Calculated properties

When an O dangling bond (backed by two Hf) with added H near the interface of amorphous HfO2 on monolayer WSe2 (1.4 Å into the amorphous HfO2 from interface 2) is calculated with HSE06+D3(BJ) (remark: one site in one model; shallow levels aren't counted; a lower structure may be missing), the stable charge across the gap of monolayer WSe2 is 0.00 e.